Simulation summary

Q: What does optB88-vdW//r²SCAN+rVV10 give for the reaction O-H* + MoCl5 → O-MoCl4* + HCl at a full inhibitor layer of 3-hexyne (bound by hexyne + H* → C6H11*; 2.7 per nm²), less one molecule per cell, on native oxide of molybdenum, modeled as amorphous MoO3 with 4.1 OH per nm² (A = 1.46 nm² per cell) (remark: not checked against measurements; one patch of a glass that a learned potential made)?
A: The E(separated products) − E(separated reactants) is -0.05 eV.

Q: What does r²SCAN+rVV10 give for a free-standing (101) film of 8 cation layers cut from polar orthorhombic (Pca21) HfO2 (polar axis c, with 3 × (O added as a peroxide) on each face per 36 Å² cell) (remark: not checked against measurements; it may have no barrier to the lower form; only metastable; the k-mesh can miss a band edge)?
A: The ionisation energy EI on the P+ side is 4.48 eV, the ionisation potential at the negatively polarised face is 7.35 eV, the EA of the positively polarized surface is 3.51 eV, the electron affinity (negative polarization face) is 6.38 eV and the computed bandgap energy (counting any surface states) is 1.0 eV.

Q: What does HSE give for Sc/F co-substituted polar orthorhombic HfO2, Sc at 6.25% of the cation sublattice and F at 3.12% of the anion sublattice (σ = 0, single SQS configuration, Hf30Sc2O62F2) (remark: not checked against measurements)?
A: The a-axis lattice constant is 5.244 angstrom, the unit-cell parameter b is 5.033 angstrom and the cell length c is 5.068 angstrom.

Task: estimate the PBEsol (partly with r²SCAN force constants) + T-matrix and Boltzmann transport result for I_C in diamond (carbon) (defects of charge +1, ignoring scattering from mobile carriers) (remark: the same calculation in r2SCAN missed its lab check on dopants that give free carriers; from a small supercell, whose images affect the defect strongly; the force constants are rough).
Answer: lattice contribution to the thermal conductivity at 300 K with 1 × 10¹⁷ defects per cm³ 2270 W/m·K, phonon heat conductivity for 1 × 10¹⁸ defects per cubic centimetre at 300 K 2050 W/m·K, lattice heat conductivity for 1 × 10¹⁹ defects per cubic centimeter at 300 K 1270 W/m·K and κph (T = 300 K, N_def = 1 × 10²⁰ cm⁻³) 362 W/m·K

Task: estimate the GGA-PBEsol result for the band of the bend of OH bonded to Hf and Zr (the 2nd highest in wavenumber of 3 such; one mode per cell) at the reacting site after the step O-H* + HfCl4 → O-HfCl3* + HCl on hydroxylated m-ZrO2(-111) (4.5 μ-OH per nm²) (in-plane cell area of 1.3 nm²) (remark: not checked against measurements; the product may have lower forms; less sure, as it couples to atoms that were held).
Answer: IR intensity per cell with the field normal to the surface 0.0 km/mol

Q: What does optB88-vdW//r²SCAN+rVV10 give for the reaction CF3C2H4SH → C3H4F3S* + H* (by C-H scission) on clean molybdenum (110) surface (A = 1.12 nm² per cell) (remark: not checked against measurements)?
A: The reaction energy with the products still adsorbed and the surface annealed, referenced to the separated reactants is -1.96 eV.

Task: estimate the LAK result for the barium germanide BaGe3 (P63/mmc) (crystal structure from r2SCAN).
Answer: average Fermi velocity 12.0 ×10⁵ m/s

Q: What does PBE0-D3(BJ) give for the gas-phase reaction GeH3(hmds) → GeH2 + SiMe3(NHSiMe3) (hmds: bis(trimethylsilyl)amido)?
A: The absolute value of the TS imaginary frequency is 1489 cm-1, the dTS(Ge-H), breaking bond is 1.598 angstrom, the dTS(Ge-N), breaking bond is 2.067 angstrom and the internuclear distance of the partially formed N-H bond in the activated complex is 1.490 angstrom.

Task: estimate the DD-r²SCAN result for the H_i–Li_Ga complex in wurtzite gallium(III) nitride (net magnetization 1 μB (q = 0), 0 μB (q = -1)).
Answer: trap level Et − Ev (0/-) 0.83 eV and trap depth Ec − Et (0/-) 2.86 eV

Q: What does harmonic transition-state theory on optB88-vdW//rev-vdW-DF2 give for W(CH3)6(a) → W(CH2)(CH3)5(a) + H(a) on the W(110) facet (remark: the same calculation in rev-vdW-DF2 missed its lab check on barriers; a reactant or product has no intact minimum)?
A: The log10(k1/s⁻¹), forward step, T = 200 °C is 8.7, the log10(k1/s⁻¹), forward step, T = 300 °C is 9.3, the log10(k1/s⁻¹), forward step, T = 400 °C is 9.8 and the log10 of the reactive sticking probability at 300 °C is -0.1.

Task: estimate the ωB97M-V/C-PCM//B3LYP-D4 result for the aqueous cleavage of the Si-H bond of SiH(SiH3)2-H (a cluster model of silicon) by two HF (reactants plus 3 explicit H2O, preformed etchant complex conc. 1 M, associative mechanism) (remark: this method missed its lab check).
Answer: Gibbs free energy of association of the separated reactants into the reactant complex at 25 °C 39.0 kJ mol⁻¹, relative Gibbs free energy of TS1 (Si-F bond forming and 4 H transfers, 25 °C, separated reactants set to zero) 106.7 kJ mol⁻¹, free energy of the adduct intermediate relative to the isolated reactants at 25 °C 105.9 kJ mol⁻¹ and Gibbs free energy change from the separated reactants to the product complex at 25 °C -27.5 kJ mol⁻¹

Task: estimate the rev-vdW-DF2 result for the reaction cyclo[CCHCHCHCHCH]* → CHCHCHCHCHC* on Al-terminated γ-TiAl(110).
Answer: C–C distance at the transition state (breaking bond) 1.99 angstrom, imaginary frequency of the transition state (magnitude, rigid slab) 386 cm-1, q_ads(TS), net Bader charge -3.54 e and zero-point energy correction to the forward activation energy -0.19 eV

Q: What does r²SCAN-D4/SMD//B3LYP-D4 give for the cleavage by aqueous HF of the Si-O bond of the SiF2-O unit in cyclic SiF2O(SiH2O) (a model cluster for strained SiO2) (microsolvated by 3 extra waters, 1 mol/L etchant, associative route) (remark: this method missed its lab check; rough, as its top isn't a saddle)?
A: The effective activation Gibbs energy at 25 °C (maximum rise above the lowest preceding minimum, reactants included) is 35.1 kJ mol⁻¹ and the lg(k/s⁻¹) per bond from Eyring theory at 25 °C and c(etchant) = 1 mol/L is 6.6.

Task: estimate the RPBE//rev-vdW-DF2 result for CNCNC(ads) → CNC(ads) + CN(ads) on Ni(111) (remark: not checked against measurements).
Answer: energy of reaction with all species adsorbed separately -0.06 eV

Q: What does r²SCAN+rVV10 give for Pca2₁ ZrO2 with Gd on 3.12% and Nb on 3.12% of the cation sites (zero external stress, one Zr30GdNbO64 SQS supercell, one domain, index 1 for the long axis and 3 for the polar axis, pointing along P relative to fluorite) (remark: not checked against measurements)?
A: The stiffness coefficient C44 is 86 GPa, the stiffness coefficient C55 is 87 GPa and the stiffness coefficient C66 is 124 GPa.

Q: What does ωB97M-V//ωB97X-D3(BJ) give for O-atom loss on electron ionization of gaseous TeO2Br2 (products: TeOBr2⁺ + O + 2 e⁻) (remark: not checked against measurements; unsure, as CCSD(T) disagrees)?
A: The thermochemical threshold at 0 K is 11.86 eV.

Task: estimate the GGA-PBEsol result for hexagonal wurtzite AlN with 8.33% anion-site As doping (relaxed lattice, Al48N44As4 simulation cell) (remark: the same calculation in HSE06 missed its lab check).
Answer: computed bandgap energy (counting any defect levels) 2.9 eV

Task: estimate the HSE06 on r²SCAN geometries result for an O atom (bonded to 1 In, 1 Ga and 1 Zn; 2.91 Å from the defect) at interstitial H (charge -1; as H on metal; nearest metals Ga at 1.5 Å, Ga at 3.2 Å and In at 4.0 Å) in low-density a-InGaZnO4 model with ρ = 4.75 g·cm⁻³ (remark: such values missed their lab check; a learned potential made the glass; usually not the lowest form at this charge).
Answer: electric quadrupole coupling constant C_Q of the O-17 nucleus 4.96 MHz

Task: estimate the DD-r²SCAN result for the v_Si–S_Si complex in diamond cubic silicon (Fd-3m) (net magnetization 0 μB (q = 0), 1 μB (q = -1)) (remark: the spin is unsure; a lower electronic state was found; the carrier changes its orbital on the way; such barriers missed their lab check, and real ones can be far lower).
Answer: classical electron trapping barrier from configuration-coordinate potential energy curves, defect charge 0 before capture 0.00 eV and electron capture barrier from Marcus theory (initial charge state 0) 0.00 eV

Q: What does r²SCAN+rVV10 give for the reaction BH3(g) → BH2* + H* (dissociative adsorption) at the two atoms of one dimer (bare Si and bare Si) on clean Si(001)-2x1, one subsurface Ge just under the site (A = 2.36 nm² per surface cell)?
A: The transition-state interatomic distance of the B–Si bond made in the reaction is 1.97 angstrom, the transition-state interatomic distance of the H–Si bond made in the reaction is 1.53 angstrom, the d(B–H) at the TS (bond cleaved) is 1.91 angstrom and the lower bound on the size of the imaginary frequency along the reaction coordinate at the TS is 290 cm-1.

Q: What does HSE06 on r²SCAN geometries give for an O atom (neighbours Zn at 1.91 Å (which has 4 O), Zn at 1.95 Å (4 O), Zn at 2.08 Å (5 O), In at 2.15 Å (5 O); 4.81 Å from the defect) at interstitial H (charge 0; as H on metal; nearest metals Zn at 1.7 Å, Zn at 1.7 Å, Zn at 2.6 Å, Zn at 3.3 Å and Ga at 3.4 Å) in amorphous In-Ga-Zn oxide (In:Ga:Zn = 1:3:6) (remark: a learned potential made the glass; the structure isn't a minimum in HSE06; this form is never the stable one in HSE06)?
A: The one-third of the trace of the ¹⁷O hyperfine tensor is -14.6 MHz, the principal ¹⁷O HFCC (smallest in magnitude) is 2.7 MHz, the ¹⁷O hyperfine principal value (intermediate in magnitude) is 2.9 MHz and the principal value of A(¹⁷O) with the largest magnitude is -49.3 MHz.

Task: estimate the rev-vdW-DF2 on r²SCAN+rVV10 geometries result for the reaction Si-H + HCl → Si-Cl + H2 of one molecule with one Si-H bond in a-SiC:H (42 at.% H, Si40C44H60) (at one 1.49 Å bond picked for a low transition state and for a low product, with the attacked Si bonded to 1 H and 3 C, and the leaving H to 1 Si) (remark: not checked against measurements; the glass is a bond-switching model).
Answer: energy of the molecular precursor state relative to the gas-phase molecule plus the empty glass 0.11 eV

Task: estimate the r²SCAN on r²SCAN+rVV10 geometries result for a C atom (bonded to H, 2 C and Ru; one of 4 alike) of intact adsorbed tricarbonyl(1,3-cyclohexadiene)ruthenium on bare Ru(0001) (coverage 0.99 per nm²) (remark: at best metastable, as a reacted form is lower).
Answer: initial-state Bader charge of C (no core hole) -0.10 e and range of initial-state C 1s core-level shifts among like atoms (max − min) 0.33 eV

Q: What does GGA-PBEsol give for an α-In2Se3 monolayer (relaxed from a polar start, fourfold metal below and sixfold above) (remark: not checked against measurements; another form is lower than the polar one)?
A: The valence band edge referenced to the upper vacuum level is -6.333 eV and the E_CBM w.r.t. the vacuum above the top surface is -5.537 eV.

Task: estimate the r²SCAN + T-matrix and Boltzmann transport result for As on O's site in beta-Ga2O3 (C2/m) (threefold (two tetrahedral Ga neighbors) O site, charge -1, As relaxed off the site, no free-carrier scattering, 1e20 defects/cm³, averaged over directions) (remark: this method missed its lab check on dopants that give free carriers).
Answer: lattice thermal conductivity κL at 300 K in the mass-only approximation for defect scattering 17.6 W/m·K

Q: What does r²SCAN give for the recoil ejection of NH from the surface of rearranged a-Si3N4 + F + NH system (outward momentum normal to the surface imparted to the entire NH moiety, attached via 2 N–Si bonds with its N lying 0.68 Å beneath the topmost atom, 1.16 nm² simulation cell, 0 K) (remark: a learned potential made the glass; on a coarse k-mesh that may miss the band edges)?
A: The computed pre-kick E_gap of the slab is 4.46 eV.

Q: What does r²SCAN+rVV10 give for SiH3Cl on clean α-Al2O3(0001) (adsorbed without dissociation, 0.73/nm²) (remark: partly dissociated, with a bond stretched by over 18%; at best metastable, as a reacted form is lower in r2SCAN+rVV10; a bond of the surface opens)?
A: The minimum Cl-Al distance between adsorbate Cl and surface Al is 2.20 angstrom, the minimum H-Al distance between adsorbate H and surface Al is 1.70 angstrom, the minimum Si-O distance between adsorbate Si and surface O is 1.69 angstrom, the largest change in d(Si–Cl) from the free to the adsorbed molecule is 0.481 angstrom and the largest change in d(Si–H) from the free to the adsorbed molecule is 0.201 angstrom.

Task: estimate the r²SCAN+rVV10 result for rock salt Al0.67Sc0.33N with Ca on 6.25% of the cation sites and compensating vacancies on 2.08% of the N sites (stress-free, one quasi-random Al29Sc16Ca3N47 cell).
Answer: average effective coordination number of Al 5.5, mean bond distance of Al to its bonded neighbours 2.065 angstrom, average effective coordination number of Sc 5.7, mean bond distance of Sc to its bonded neighbours 2.173 angstrom, average effective coordination number of Ca 5.5 and mean bond distance of Ca to its bonded neighbours 2.283 angstrom

Task: estimate the PBE0-D3(BJ)//ωB97X-D3(BJ) result for gaseous BH(NMe3) (name: hydrido(trimethylamine)boron) (remark: not checked against measurements; a ground state's spin is unsure).
Answer: vertical IE 5.91 eV and adiabatic ionization energy 5.46 eV

Task: estimate the detailed balance with unit sticking on optB88-vdW//rev-vdW-DF2 result for TiF3 adsorbed on Si-terminated C49-TiSi2(021) (axes a < c < b) (remark: the same calculation in rev-vdW-DF2 missed its lab check on binding energies; the surface itself rearranges).
Answer: log10 of the desorption rate constant in s⁻¹ at 200 °C -6.6, log10 of the desorption rate constant in s⁻¹ at 300 °C -2.4 and log10 of the desorption rate constant in s⁻¹ at 400 °C 0.6

Q: What does PBE0-D3(BJ)//ωB97X-D3(BJ) give for the gas-phase dissociative electron attachment e⁻ + MoCp2Me → MoCpMe + Cp⁻ (remark: not checked against measurements)?
A: The thermochemical threshold at 0 K is 2.33 eV.

Task: estimate the RPBE result for Pb segregated at the Σ9 (221)[1-10] symmetric tilt grain boundary in fcc Au (areal solute density 1/0.77 nm⁻²) (remark: the same calculation in r2SCAN missed its lab check).
Answer: solute segregation energy to the lowest-energy site from a substitutional site in bulk Au (negative if bound) -0.45 eV